First-principles data

Ag2CuAlSe4 in I-4 by PET-MAD-S 1.6 (machine-learned potential) (remark: without LO-TO splitting) => highest-frequency Γ mode without LO–TO splitting 345 cm-1
Hf5Fe4Ga in P4/mmm by MACE-MPA-0 (machine-learned potential) (remark: without LO-TO splitting) => highest-frequency Γ mode without LO–TO splitting 233 cm-1
Al3Ga4Sb2As5 in R3m by PET-OMAD-S (machine-learned potential) (remark: without LO-TO splitting) => highest-frequency Γ mode without LO–TO splitting 358 cm-1
CrGa2 in P6/mmm by LDA (remark: doubtful: it relaxed to a cell whose proportions differ from the given one's by over 8%; without LO-TO splitting) => highest-frequency Γ mode without LO–TO splitting 258 cm-1
CdLi2GeS3Se in Cm by PET-OMat-S (machine-learned potential) (remark: without LO-TO splitting) => highest-frequency Γ mode without LO–TO splitting 363 cm-1
calcium lutetium silicide (CaLuSi2) in Amm2 by PET-OMat-S (machine-learned potential) (remark: without LO-TO splitting) => highest-frequency Γ mode without LO–TO splitting 366 cm-1
TaHfSi3C5 in Cm by SevenNet-l3i5 (machine-learned potential) (remark: without LO-TO splitting) => highest-frequency Γ mode without LO–TO splitting 791 cm-1
V3W2Al in P4/mmm by PBEsol (remark: without LO-TO splitting) => highest-frequency Γ mode without LO–TO splitting 354 cm-1